DFT results

Q: What does ωB97X-D3(BJ) give for the gas-phase protolysis Ni(CH2CHCH2)Cp + HCOOH → Ni(CH2CHCH2)(HCOO) + CpH?
A: The entropy change of the reaction at 298 K and 1 bar is 3.1 J/(mol K) and the vibrational zero-point term in Δ_rH is -2.1 kJ mol⁻¹.